Computed values

- bare Pd(111), Ga atom (in C2H5Ga; bonded to C, and to 3 Pd of the surface) of reacted GaEt3 (split into C2H5Ga (on Pd) and 2 × C2H5 (on Pd)), coverage 0.95 per nm²: r²SCAN ΔSCF on r²SCAN+rVV10 geometries (remark: its lab check passed, but had no case like this; its calibration, in a metal, may not carry over; other products may be lower) EB(Ga 2p3/2) (EF = 0, calibrated to one experimental line) 1116.19 eV
- amorphous In-Ga oxide (In:Ga = 1:2), In atom (bonded to 5 O; 3.35 Å from the defect) at interstitial H (charge +1; as a hydroxyl; nearest metals Ga at 2.4 Å, In at 2.6 Å, In at 2.7 Å, In at 2.9 Å and Ga at 3.1 Å): r²SCAN (remark: not checked against measurements; a learned potential made the glass; without the cell's charged background, about 0.2 eV higher per unit of positive charge; with the core hole its sign may differ) initial-state contribution to the In 1s binding energy shift from the average over In atoms in the defect-free film 0.51 eV, In 1s BE shift (initial state only, same atom, defective minus pristine) 0.24 eV
- freestanding (112)-oriented tetragonal ZrO2 (P42/nmc) thin film with a thickness of 8 cation layers, indexed to lattice parameters 3.6, 3.6 and 5.2 Å, peroxo groups on both faces, from 3 added O per 37 Å² cell on each: PBEsol on r²SCAN+rVV10 geometries (remark: not checked against measurements; the bare film is only metastable) reaction energy per O added to the bare film as a peroxide from O2 (negative if favourable) 0.203 eV
- α-cristobalite SiO2(101) with 4.9 single silanols per nm², reaction O-SiH2(NHtBu)* + iPrOH → O-SiH2(OiPr)* + tBuNH2 (co-reactant's ligand exchange; following O-H* + SiH2(NHtBu)2 → O-SiH2(NHtBu)* + tBuNH2; the grafted Si is bonded to one O of the surface), 1.63 nm² cell: transition-state theory on r²SCAN+rVV10 (remark: this method missed its lab check on barriers; a higher saddle may lie on the way) log10(kf/s⁻¹) at 100 °C starting from the adsorbed pre-reaction complex 2.8, log10(kf/s⁻¹) at 200 °C starting from the adsorbed pre-reaction complex 4.7, log10(kf/s⁻¹) at 300 °C starting from the adsorbed pre-reaction complex 6.0, log10(kf/s⁻¹) at 400 °C starting from the adsorbed pre-reaction complex 6.9
- bixbyite In2O3 (space group Ia-3), C on O's site next to Mo on In's site, in its lowest form at each charge: DD-r²SCAN (remark: not checked against measurements) P_min (q = +3, EF at VBM), lowest principal value of the elastic dipole tensor Pij (P > 0 for expansion) 1.4 eV, P2 (principal elastic dipole components ordered P1 ≤ P2 ≤ P3, positive = expansive), q = +3, EF = E_VBM 4.5 eV, largest elastic dipole eigenvalue at charge +3, Fermi energy at the valence-band maximum (positive if the lattice expands) 10.6 eV
- amorphous In-Ga-Zn oxide (In:Ga:Zn = 4:1:1), O atom (bonded to 2 In and 2 Zn; 2.97 Å from the defect) at an O vacancy (charge 0; the missing O was bonded to 3 In and 2 Zn; nearest metals In at 1.5 Å, In at 2.3 Å, In at 2.4 Å, Zn at 2.4 Å and Zn at 2.5 Å): r²SCAN (remark: such values missed their lab check; a learned potential made the glass) ¹⁷O quadrupolar coupling constant C_Q -1.55 MHz, electric-field-gradient (EFG) asymmetry η 0.39
- Sn_Ga-F complex near the a-HfO2/a-InGaZnO4 interface, at a depth of 2.9 Å in amorphous InGaZnO4 from interface 1: r²SCAN (remark: one site in one model; its depth differs with its charge; not checked against measurements) Eb (positive if bound) vs. interstitial F 5.0 Å into amorphous InGaZnO4, EF at the valence band maximum of amorphous InGaZnO4 0.58 eV, energy to release F to an interstitial site 5.0 Å into amorphous InGaZnO4, Fermi level at mid-gap of amorphous InGaZnO4 0.58 eV, F dissociation energy to interstitial F 5.0 Å into a-InGaZnO4, EF at the CBM of a-InGaZnO4 0.58 eV
- gaseous BCl(NEt2), name: chloro(diethylamido)boron: binary-encounter-Bethe (BEB) theory on G0W0 levels//ωB97X-D3(BJ) (remark: not checked against measurements) electron-impact ionisation rate coefficient for Maxwellian electrons at kT = 2 eV 5.2e-16 m³/s, electron-impact ionisation rate coefficient for Maxwellian electrons at kT = 3 eV 3.9e-15 m³/s, electron-impact ionisation rate coefficient for Maxwellian electrons at kT = 5 eV 2.5e-14 m³/s, electron-impact ionisation rate coefficient for Maxwellian electrons at kT = 10 eV 1.3e-13 m³/s
- amorphous HfO2 with 6.7 OH groups/nm², N atom (bonded to 2 H and C, and to Hf of the surface) of intact adsorbed tBuNH2, adsorbed at an areal density of 0.84/nm²: r²SCAN on r²SCAN+rVV10 geometries (remark: one small patch, and a learned potential made the glass) ground-state Bader charge of N -1.21 e, final-state Bader charge of N, including the core-hole charge -1.25 e, number of electrons gained by the adsorbate on core-hole formation from Bader analysis, which overestimates the charge transfer 0.16
- amorphous Al2O3 sandwiched between two Pt(111) electrodes, O atom (bonded to 3 Al at 1.78 to 1.84 Å; 4.8 Å into the amorphous Al2O3 from the electrode's outer plane) in a stack: LAK ΔSCF on r²SCAN geometries (remark: atoms' shifts narrowly missed their lab check; one small model of the interface; the oxide's binding energies are probably too high) O 1s core-electron binding energy (CEBE) from the Fermi level, with one-line calibration to experiment 530.86 eV
- zinc blende SiGe (space group F-43m), Zn-on-Si substitution (ZnSi), an ordered alloy, charge -1, spin 1/2, about Cs symmetry, nucleus: Ge with 3 Si at 2.38 to 2.39 Å and 1 Zn at 2.50 Å, with the most spin: HSE06 (remark: probably depends on the cell's size; the isotropic part lacks core polarization) ⁷³Ge principal hyperfine coupling constant of smallest magnitude -25.3 MHz, germanium-73 hyperfine tensor eigenvalue with the middle absolute value -25.4 MHz, ⁷³Ge principal hyperfine coupling constant (largest in magnitude) -66.3 MHz
- amorphous indium zinc oxide (In:Zn = 2:1 in atomic ratio) with interstitial oxygen, at a site where it rests at charge 0 as a peroxide ion, with O bonded to In at 2.21 Å, In at 2.27 Å, In at 2.27 Å, and O bonded to In at 2.09 Å, In at 2.36 Å, In at 2.64 Å, Fermi level at the conduction band minimum, against ½O2: r²SCAN (remark: a learned potential made the glass; not checked against measurements, and a related check on crystals missed; one site in one model; includes a lasting rearrangement of the glass) charged-state formation energy (q = -2) -0.51 eV
- germanium, S on a lattice site (SGe), charge state +2, free-carrier scattering neglected: r²SCAN + T-matrix and Boltzmann transport (remark: this method missed its lab check on dopants that give free carriers) defect concentration for a 10% reduction in lattice thermal conductivity at 300 K 3e+19 cm⁻³, defect concentration for a 50% reduction in lattice thermal conductivity at 300 K 4.3e+20 cm⁻³
- bare Ru(0001), band of the skeletal bend at N bonded to two C and two Ru (mixed with the skeletal bend at Ru bonded to N and 9 Ru; the 3rd highest in wavenumber of 3 such; one mode per cell) at the reacting site before the step NMe2* → NMe* + CH3* (earlier: NMe2 is adsorbed alone), 1.0 nm² cell: rev-vdW-DF2 (remark: not checked against measurements) out-of-plane IR intensity per cell 0.1 km/mol
- excess Ga atom in non-crystalline W4N, starting positions at the largest voids, after relaxation, mean over sites: RPBE on r²SCAN geometries (remark: not checked against measurements; a learned potential made the glass; the glass settled further at some sites) formation energy in the Ga-rich limit (bulk Ga reference) 0.83 eV
- aqueous Si-Si bond cleavage of Si(OH)2-Si by OH⁻ plus N(CH3)4⁺, ten-atom silicon cage capped with H, edge site, as on the (100) face (cluster model), associative reaction path, 1 M etchant as a preformed complex, 3 added explicit waters: ωB97M-V/SMD//B3LYP-D4 (remark: this method missed its lab check; in ωB97M-V/SMD it lies below a neighboring minimum, so is no barrier from that side) G(TS2) − G(separated reactants) for the Si–Si bond-breaking step at 25 °C -11.8 kJ/mol